r2SCAN+rVV10 gives SrSi6N8(100) with a rock-salt NbN(100) overlayer a shortest distance across of 1.79 Å and an interface dipole of -2.25 eV.
r2SCAN+rVV10 gives P63/mmc Cr2AlC(0001) on R-3m Bi2Te3(0001) a shortest distance across of 2.55 Å and an interface dipole of 0.0773 eV.
r2SCAN+rVV10 gives Pd2Si(10-10) with a Nb3Se4(10-10) overlayer a shortest distance across of 2.56 Å and a contact potential of -1.06 eV.
r2SCAN+rVV10 predicts that hexagonal Si3N4(0001) with a TaNi2(110) overlayer has a shortest distance across of 1.96 Å and an interface dipole of -0.287 eV.
r2SCAN+rVV10 gives CaTa4O11(11-22) with a PdSi(011) overlayer a shortest distance across of 1.66 Å and an interface dipole of 1.11 eV.
r2SCAN+rVV10 predicts that SiO2(001) (I-42d) with a Mo2C(111) overlayer has a shortest distance across of 1.91 Å and an interface dipole of -4.82 eV.
r2SCAN+rVV10 gives AlF3(11-20) with a Mo3Ga(110) overlayer, lattice match 3 a shortest distance across of 2.11 Å and an interface dipole of -1.30 eV.
r2SCAN+rVV10 predicts that Gd2O3(110) with a Mg(0001) overlayer has a shortest distance across of 1.96 Å and an interface dipole of 2.33 eV.
r2SCAN+rVV10 predicts that Ca3BN3(110) with a MgCu2(111) overlayer has a shortest distance across of 2.04 Å and an interface dipole of 1.14 eV.
r2SCAN+rVV10 predicts that Fm-3m Au(111) on Pca21 ZrO2(210) has a shortest distance across of 2.23 Å and an interface dipole of 0.594 eV.
r2SCAN+rVV10 gives CaZn2As2(0001) with a Pd2B(110) overlayer a shortest distance across of 2.51 Å and an interface dipole of -0.162 eV.
r2SCAN+rVV10 gives MgCN2(01-12) with a hexagonal C(0001) overlayer a shortest distance across of 3.10 Å and an interface dipole of -0.178 eV.